DFT results

| compound | space group | case | functional | remark | result |
|---|---|---|---|---|---|
| monoclinic HfO2 | P21/c | Sr on Hf's site next to Ti on Hf's site, charge -1, spin 1/2, about C1 symmetry, nucleus: O with 1 O at 2.12 Å and 3 Hf at 2.13 to 2.20 Å, with the most spin | PBEsol on HSE06 geometries | this charge is never the stable one | ¹⁷O Fermi contact term -48.4 MHz; axial component of the ¹⁷O hyperfine tensor, (A∥ − A_iso)/2 -80.3 MHz; ¹⁷O CQ -6.99 MHz; spin density integrated over the atom's Voronoi cell 0.505 electrons |
| Mo(cyclo-CCHCHCHCH)(CO)2(NO)* → Mo(CO)2(NO)* + cyclo-CCHCHCHCH* on Mo(321) | - | - | RPBE//rev-vdW-DF2 | an adsorbate's ring lies on the surface, and has nearly left its metal | activation barrier relative to the adsorbed reactant 1.10 eV |